First-principles data

Compound	System	Functional	Remark	Result
H-terminated Si(100)-(2×1) (one H per dimer atom)	etch step (*Si)2(*SiH)Si(OH) + H2O(g) → (*Si)(*SiH)Si(OH)2 + *SiH (H2O breaking the Si-Si back bond), computational cell spanning 1.18 nm² in the surface plane	transition-state theory on RPBE//r²SCAN+rVV10	r2SCAN+rVV10 missed its lab check on barriers	log10 of the rate of passage through the TS in s⁻¹ per free site from the gas-phase reactant at 1 Torr and 25 °C -25.0; log10 of the rate of passage through the TS in s⁻¹ per free site from the gas-phase reactant at 1 Torr and 250 °C -13.6; log10 of the rate of passage through the TS in s⁻¹ per free site from the gas-phase reactant at 1 Torr and 600 °C -7.4
α-cristobalite SiO2(101) with 4.9 F per nm²	etch step (*O)2SiF2 + ClF3(g) → (*O)SiF3 + *OClF2 (ClF3 breaking the Si-O back bond; once the site has reacted with 1 HF), 1.63 nm² cell	transition-state theory on HSE06-D3(BJ)//r²SCAN+rVV10 with a CCSD(T) cluster correction	r2SCAN+rVV10 missed its lab check on barriers; a lower path may exist	log10 of the rate of passage through the TS in s⁻¹ per free site from the gas-phase reactant at 1 Torr and 25 °C -11.6; log10 of the rate of passage through the TS in s⁻¹ per free site from the gas-phase reactant at 1 Torr and 250 °C -6.5; log10 of the rate of passage through the TS in s⁻¹ per free site from the gas-phase reactant at 1 Torr and 600 °C -3.6; log10 of the elementary-step rate constant in s⁻¹ from the adsorbed state at T = 25 °C -4.5; log10 of the elementary-step rate constant in s⁻¹ from the adsorbed state at T = 250 °C 2.2; log10 of the elementary-step rate constant in s⁻¹ from the adsorbed state at T = 600 °C 5.7